Simulation summary

* CoCu (001) [P2/m, #10], slab thickness = 12.1 Å: DFT-PBEsol workfunction 5.1 eV
* FeMoSi2 [P21], (001) surface, 14.0 Å film: DFT-PBEsol workfunction 3.9 eV
* MnP-type platinum silicide (010), slab thickness = 5.4 Å: DFT-PBE workfunction 4.9 eV [experiment: PtSi (Pnma): work function = 5.4 eV (approximate mid-value of reported values)]
* NbSSe, Br substituting for Se in a sheet, 8.33% Br: DFT-PBEsol (remark: doubtful) workfunction 5.9 eV
* Fe6AlAsN2 (100) [I-42m, #121], slab thickness = 5.2 Å: DFT-PBEsol workfunction 4.2 eV
* FePtNi2 (110) [Pmmm, #47], slab thickness = 8.4 Å: DFT (LDA) workfunction 5.5 eV
* α-Sr2VO4 [I4/mmm], (001) surface, 12.6 Å film: DFT-r2SCAN workfunction 2.0 eV
* titanium nitride (110), slab thickness = 4.5 Å: DFT-PBEsol workfunction 3.4 eV [experiment: TiN (Fm-3m): work function = 3.75 eV]